LDA on rescaled PBEsol geometries run on titanium mononitride (space group Fm-3m), densely packed B-step with triangular microfacets on the Ti termination of the (111) surface, unreconstructed, one layer high, from the vicinal (553) surface with terraces 11.2 Å wide, lowest-energy edge termination in PBEsol at midway chemical potentials, whose least coordinated atom is Ti with 3 neighbours, with 0.67 more N atoms per period than the crystal and its terraces would have (remark: such dipoles came out smaller than the few measured ones) finished: step dipole moment per period (positive if it lowers the work function) = 0.377 D